Ti(CH3CH(CH3)O)3(CH3C(CH3)O) adsorbed on N/Ti-terminated TiN(100); rev-vdW-DF2; minimum adsorbate–surface Ti–N distance 2.02 Å; shortest Ti(adsorbate)–Ti(surface) bond length 2.96 Å; minimum adsorbate–surface O–Ti distance 2.03 Å; minimum adsorbate–surface C–Ti distance 2.53 Å; maximum C-C bond length within the adsorbate 1.53 Å; largest Ti-O bond length inside the adsorbate 2.04 Å